Simulation summary

r2SCAN+rVV10 with HSE06 band edges predicts that Pm-3m K3OI(100)/I-4 Cu2ZnSnS4(100) has a hole barrier from K3OI into Cu2ZnSnS4 of -1.16 eV and an electron barrier from Cu2ZnSnS4 into K3OI of -0.130 eV.